Relaxed structures from a DFT study of CuI (F-43m); in shear on (111) along [1-10]

They can include metastable forms, forms that only their symmetry keeps from distorting, and reference structures, such as a clean host or a free molecule. Many lattices were held, and may come from another functional.

The crystal (1 Cu and 1 I atoms), relaxed in r2SCAN with its shear strain held at 1.4% and its other strains free:
2
Lattice="-2.0844 -1.229 3.4721 2.1678 -1.229 3.4721 0.0624 2.4541 3.4721" pbc="T T T"
I 0.038 -0.001 2.604
Cu 2.166 -1.229 3.472

The crystal (1 Cu and 1 I atoms), relaxed in r2SCAN with its shear strain held at 3.5% and its other strains free:
2
Lattice="-2.0192 -1.2299 3.4723 2.2316 -1.2299 3.4723 0.1521 2.4536 3.4723" pbc="T T T"
I 0.098 -0.001 2.604
Cu 2.225 -1.23 3.473

The crystal (1 Cu and 1 I atoms), relaxed in r2SCAN with its shear strain held at 7% and its other strains free:
2
Lattice="-1.9083 -1.2539 3.4714 2.3325 -1.2539 3.4714 0.3049 2.4354 3.4714" pbc="T T T"
I 0.196 -0.017 2.602
Cu 2.624 1.181 6.944

The crystal (1 Cu and 1 I atoms), relaxed in r2SCAN with its shear strain held at 10.5% and its other strains free:
2
Lattice="-1.7968 -1.2871 3.4692 2.4319 -1.2871 3.4692 0.4586 2.4114 3.4692" pbc="T T T"
I 0.293 -0.038 2.598
Cu 2.871 1.122 6.942

The crystal (1 Cu and 1 I atoms), relaxed in r2SCAN with its shear strain held at 14% and its other strains free:
2
Lattice="-1.6836 -1.3323 3.4674 2.5277 -1.3323 3.4674 0.6141 2.3763 3.4674" pbc="T T T"
I 0.389 -0.068 2.595
Cu 3.118 1.04 6.941

The crystal (1 Cu and 1 I atoms), relaxed in r2SCAN with its shear strain held at 17.5% and its other strains free:
2
Lattice="-1.5695 -1.3897 3.4634 2.6213 -1.3897 3.4634 0.7709 2.3316 3.4634" pbc="T T T"
I 0.484 -0.106 2.589
Cu 3.364 0.936 6.935

The crystal (1 Cu and 1 I atoms), relaxed in r2SCAN with its shear strain held at 21% and its other strains free:
2
Lattice="-1.4537 -1.4562 3.458 2.7124 -1.4562 3.458 0.9286 2.2797 3.458" pbc="T T T"
I 0.578 -0.15 2.581
Cu 3.61 0.815 6.928

The crystal (1 Cu and 1 I atoms), relaxed in r2SCAN with its shear strain held at 24.5% and its other strains free:
2
Lattice="-1.3377 -1.5304 3.4494 2.8041 -1.5304 3.4494 1.0854 2.2203 3.4494" pbc="T T T"
I 0.671 -0.199 2.571
Cu 3.856 0.679 6.915

The crystal (1 Cu and 1 I atoms), relaxed in r2SCAN with its shear strain held at 28% and its other strains free:
2
Lattice="-1.2208 -1.6134 3.438 2.8958 -1.6134 3.438 1.2413 2.1527 3.438" pbc="T T T"
I 0.765 -0.255 2.559
Cu 4.102 0.526 6.896

The crystal (1 Cu and 1 I atoms), relaxed in r2SCAN with its shear strain held at 31.5% and its other strains free:
2
Lattice="-1.1033 -1.6965 3.4251 2.9911 -1.6965 3.4251 1.3931 2.0813 3.4251" pbc="T T T"
I 0.857 -0.313 2.544
Cu 4.347 0.37 6.875

The crystal (1 Cu and 1 I atoms), relaxed in r2SCAN with its shear strain held at 35% and its other strains free:
2
Lattice="-0.9813 -1.7765 3.4135 3.0904 -1.7765 3.4135 1.5363 2.0119 3.4135" pbc="T T T"
I 0.95 -0.367 2.529
Cu 4.588 0.217 6.858

The crystal (1 Cu and 1 I atoms), relaxed in r2SCAN with its shear strain held at 38.5% and its other strains free:
2
Lattice="-0.8551 -1.8542 3.4035 3.194 -1.8542 3.4035 1.6711 1.9435 3.4035" pbc="T T T"
I 1.043 -0.418 2.513
Cu 4.825 0.066 6.847

The crystal (1 Cu and 1 I atoms), relaxed in r2SCAN with its shear strain held at 43.75% and its other strains free:
2
Lattice="-0.6564 -1.9509 3.3936 3.364 -1.9509 3.3936 1.8493 1.8548 3.3936" pbc="T T T"
I 1.181 -0.481 2.487
Cu 3.322 -1.982 3.452

The crystal (1 Cu and 1 I atoms), relaxed in r2SCAN with its shear strain held at 42% and its other strains free:
2
Lattice="-0.7255 -1.9217 3.397 3.3057 -1.9217 3.397 1.7944 1.8797 3.397" pbc="T T T"
I 1.132 -0.463 2.495
Cu 3.267 -1.95 3.45

The crystal (1 Cu and 1 I atoms), relaxed in PBEsol with its shear strain held at 1.4% and its other strains free:
2
Lattice="-2.0578 -1.2135 3.4286 2.1411 -1.2135 3.4286 0.0607 2.4234 3.4286" pbc="T T T"
I 0.038 -0.001 2.571
Cu 2.139 -1.214 3.429

The crystal (1 Cu and 1 I atoms), relaxed in PBEsol with its shear strain held at 3.5% and its other strains free:
2
Lattice="-1.9931 -1.2186 3.428 2.2033 -1.2186 3.428 0.1498 2.4197 3.428" pbc="T T T"
I 0.097 -0.004 2.571
Cu 2.196 -1.219 3.428

The crystal (1 Cu and 1 I atoms), relaxed in PBEsol with its shear strain held at 7% and its other strains free:
2
Lattice="-1.8843 -1.237 3.4269 2.3045 -1.237 3.4269 0.2998 2.4076 3.4269" pbc="T T T"
I 0.194 -0.015 2.569
Cu 2.591 1.169 6.855

The crystal (1 Cu and 1 I atoms), relaxed in PBEsol with its shear strain held at 10.5% and its other strains free:
2
Lattice="-1.7733 -1.2662 3.4239 2.4014 -1.2662 3.4239 0.452 2.3852 3.4239" pbc="T T T"
I 0.29 -0.034 2.565
Cu 2.834 1.116 6.851

The crystal (1 Cu and 1 I atoms), relaxed in PBEsol with its shear strain held at 14% and its other strains free:
2
Lattice="-1.6621 -1.3086 3.4209 2.4968 -1.3086 3.4209 0.6054 2.3531 3.4209" pbc="T T T"
I 0.385 -0.062 2.56
Cu 3.077 1.04 6.848

The crystal (1 Cu and 1 I atoms), relaxed in PBEsol with its shear strain held at 17.5% and its other strains free:
2
Lattice="-1.549 -1.3615 3.4156 2.5892 -1.3615 3.4156 0.76 2.3117 3.4156" pbc="T T T"
I 0.479 -0.097 2.553
Cu 3.32 0.944 6.84

The crystal (1 Cu and 1 I atoms), relaxed in PBEsol with its shear strain held at 21% and its other strains free:
2
Lattice="-1.435 -1.425 3.4083 2.6793 -1.425 3.4083 0.9159 2.2624 3.4083" pbc="T T T"
I 0.573 -0.139 2.544
Cu 3.562 0.829 6.829

The crystal (1 Cu and 1 I atoms), relaxed in PBEsol with its shear strain held at 24.5% and its other strains free:
2
Lattice="-1.3191 -1.497 3.3985 2.7671 -1.497 3.3985 1.0722 2.2047 3.3985" pbc="T T T"
I 0.666 -0.186 2.532
Cu 3.804 0.696 6.814

The crystal (1 Cu and 1 I atoms), relaxed in PBEsol with its shear strain held at 28% and its other strains free:
2
Lattice="-1.2035 -1.5765 3.3861 2.8557 -1.5765 3.3861 1.2281 2.1396 3.3861" pbc="T T T"
I 0.758 -0.24 2.517
Cu 4.046 0.549 6.794

The crystal (1 Cu and 1 I atoms), relaxed in PBEsol with its shear strain held at 31.5% and its other strains free:
2
Lattice="-1.0861 -1.66 3.371 2.9456 -1.66 3.371 1.3808 2.0697 3.371" pbc="T T T"
I 0.85 -0.296 2.5
Cu 4.286 0.393 6.77

The crystal (1 Cu and 1 I atoms), relaxed in PBEsol with its shear strain held at 35% and its other strains free:
2
Lattice="-0.966 -1.7429 3.3547 3.0387 -1.7429 3.3547 1.5276 1.9981 3.3547" pbc="T T T"
I 0.943 -0.353 2.48
Cu 4.523 0.236 6.746

The crystal (1 Cu and 1 I atoms), relaxed in PBEsol with its shear strain held at 42% and its other strains free:
2
Lattice="-0.7106 -1.8923 3.3244 3.2416 -1.8923 3.3244 1.7894 1.8645 3.3244" pbc="T T T"
I 1.132 -0.454 2.433
Cu 3.19 -1.918 3.385

The crystal (1 Cu and 1 I atoms), relaxed in PBEsol with its shear strain held at 45.5% and its other strains free:
2
Lattice="-0.5707 -1.9497 3.3148 3.3542 -1.9497 3.3148 1.8969 1.8117 3.3148" pbc="T T T"
I 1.229 -0.491 2.408
Cu 3.295 -1.98 3.393

The crystal (1 Cu and 1 I atoms), relaxed in PBEsol with its shear strain held at 38.5% and its other strains free:
2
Lattice="-0.8408 -1.8214 3.3384 3.1366 -1.8214 3.3384 1.6646 1.9289 3.3384" pbc="T T T"
I 1.037 -0.406 2.458
Cu 3.09 -1.844 3.385

The crystal (1 Cu and 1 I atoms), relaxed in RPBE with its shear strain held at 1.4% and its other strains free:
2
Lattice="-2.1444 -1.2644 3.5737 2.232 -1.2644 3.5737 0.0624 2.5262 3.5737" pbc="T T T"
I 0.04 -0.001 2.68
Cu 2.23 -1.265 3.574

The crystal (1 Cu and 1 I atoms), relaxed in RPBE with its shear strain held at 3.5% and its other strains free:
2
Lattice="-2.0779 -1.2655 3.5733 2.298 -1.2655 3.5733 0.1551 2.5252 3.5733" pbc="T T T"
I 0.1 -0.001 2.68
Cu 2.292 -1.266 3.573

The crystal (1 Cu and 1 I atoms), relaxed in RPBE with its shear strain held at 7% and its other strains free:
2
Lattice="-1.9637 -1.2849 3.5731 2.4042 -1.2849 3.5731 0.31 2.5103 3.5731" pbc="T T T"
I 0.2 -0.014 2.679
Cu 2.702 1.225 7.147

The crystal (1 Cu and 1 I atoms), relaxed in RPBE with its shear strain held at 10.5% and its other strains free:
2
Lattice="-1.8481 -1.3123 3.5723 2.5079 -1.3123 3.5723 0.4659 2.49 3.5723" pbc="T T T"
I 0.299 -0.031 2.678
Cu 2.957 1.175 7.146

The crystal (1 Cu and 1 I atoms), relaxed in RPBE with its shear strain held at 14% and its other strains free:
2
Lattice="-1.7305 -1.3502 3.5716 2.6104 -1.3502 3.5716 0.6211 2.4602 3.5716" pbc="T T T"
I 0.397 -0.055 2.676
Cu 3.21 1.105 7.146

The crystal (1 Cu and 1 I atoms), relaxed in RPBE with its shear strain held at 17.5% and its other strains free:
2
Lattice="-1.6104 -1.399 3.57 2.7105 -1.399 3.57 0.776 2.4212 3.57" pbc="T T T"
I 0.495 -0.086 2.673
Cu 3.461 1.014 7.144

The crystal (1 Cu and 1 I atoms), relaxed in RPBE with its shear strain held at 21% and its other strains free:
2
Lattice="-1.4897 -1.454 3.5699 2.8105 -1.454 3.5699 0.9305 2.378 3.5699" pbc="T T T"
I 0.591 -0.12 2.672
Cu 3.713 0.912 7.145

The crystal (1 Cu and 1 I atoms), relaxed in RPBE with its shear strain held at 24.5% and its other strains free:
2
Lattice="-1.3668 -1.5178 3.5679 2.9121 -1.5178 3.5679 1.0813 2.325 3.5679" pbc="T T T"
I 0.688 -0.163 2.67
Cu 3.962 0.792 7.142

The crystal (1 Cu and 1 I atoms), relaxed in RPBE with its shear strain held at 28% and its other strains free:
2
Lattice="-1.2416 -1.5863 3.5684 3.0152 -1.5863 3.5684 1.2282 2.2675 3.5684" pbc="T T T"
I 0.785 -0.209 2.67
Cu 4.209 0.664 7.143

The crystal (1 Cu and 1 I atoms), relaxed in RPBE with its shear strain held at 30.63% and its other strains free:
2
Lattice="-1.1474 -1.6313 3.5717 3.1037 -1.6313 3.5717 1.3275 2.2289 3.5717" pbc="T T T"
I 0.866 -0.244 2.69
Cu 4.386 0.583 7.132

The crystal (1 Cu and 1 I atoms), relaxed in RPBE with its shear strain held at 29.75% and its other strains free:
2
Lattice="-1.1778 -1.6171 3.5701 3.0732 -1.6171 3.5701 1.294 2.2406 3.5701" pbc="T T T"
I 0.835 -0.231 2.678
Cu 4.329 0.606 7.139
